CrRhTi2 (P4/mmm), (100) face, outermost layer CrRh, subsurface 2 Ti by r2SCAN meta-GGA -> vacuum work function 4.00 eV
Ga4LiY (P-6m2), (10-11) face, outermost layer half a plane of Li, subsurface Ga by r2SCAN meta-GGA -> vacuum work function 3.78 eV